orthorhombic AgAuK2O4(010) surface [Amm2], thickness t = 6.4 Å by LDA → ionization potential 4.07 eV
triclinic Co2CuAs2O8(001) surface [P-1], thickness t = 6.2 Å by r²SCAN → ionization potential 6.58 eV
monoclinic CdAg2SiS3Te(010) surface [Cm], thickness t = 11.8 Å by r²SCAN → ionization potential 5.93 eV
hexagonal TaScN2(11-20) surface [P6_3/mmc], thickness t = 6.1 Å by PBEsol → ionization potential 3.53 eV
ErH3O3 [P63/m], (0001) surface, 3.5 Å film by PBEsol (remark: not the ground state; doubtful) → ionization potential 4.27 eV
trigonal Nb2ZrBaO8(10-10) surface [P-3m1], thickness t = 5.1 Å by WC → ionization potential 6.12 eV
monoclinic Ga2In3As4Sb(010) surface [Cm], thickness t = 8.5 Å by HSE06 → ionization potential 5.27 eV
paratellurite (TeO2), (101) surface, thickness t = 8.1 Å by WC → ionization potential 5.66 eV
Cs2CdAsH [P21/m], (100) surface, 21.7 Å film by r²SCAN → ionization potential 2.19 eV
trigonal ZnPbTe2 [P3m1], atomically thin sheet, number of layers: 1 by PBEsol (remark: doubtful) → ionization potential 5.53 eV
cubic Se(111) surface [Pm-3m], thickness t = 9.7 Å by r²SCAN+D3(BJ)-ATM → ionization potential 6.11 eV [lab value: Se (phase not stated): ionisation energy = 6 eV (photoemission threshold)]
monoclinic HfPbO3(010) surface [P2_1/m], thickness t = 8.6 Å by LAK → ionization potential 5.46 eV
trigonal Al2GaAs3(11-20) surface [P3m1], thickness t = 8.0 Å by r²SCAN → ionization potential 5.51 eV
GaAl4P2As3 [I-4m2], (100) surface, 7.9 Å film by HSE06 → ionization potential 5.90 eV
ZrHf2Se6, atomically thin sheet by PBEsol → ionization potential 5.47 eV
Ag2MnCr2S6 [C2/m], (010) surface, 15.4 Å film by LDA → ionization potential 5.11 eV
monoclinic GaInTe3(010) surface [Cc], thickness t = 19.2 Å by PBEsol → ionization potential 5.18 eV
tetragonal GaIn2PSb2(100) surface [I-4m2], thickness t = 8.7 Å by PBEsol → ionization potential 4.58 eV
rhombohedral BiScSr2O6(11-20) surface [R-3], thickness t = 11.6 Å by r²SCAN → ionization potential 6.19 eV
rhombohedral SnPS3 [R-3], atomically thin sheet, number of layers: 1 by rev-vdW-DF2 → ionization potential 5.97 eV
monoclinic CsSbF4(100) surface [C2], thickness t = 3.8 Å by r²SCAN+D3(BJ)-ATM → ionization potential 7.11 eV
monoclinic Zn5S2SeTe2(010) surface [Cm], thickness t = 6.0 Å by GAM → ionization potential 5.58 eV
orthorhombic TaYN2O(010) surface [Pmc2_1], thickness t = 18.4 Å by r²SCAN → ionization potential 5.26 eV
trigonal Y2SSeH2(11-20) surface [P-3m1], thickness t = 5.6 Å by HISS → ionization potential 5.69 eV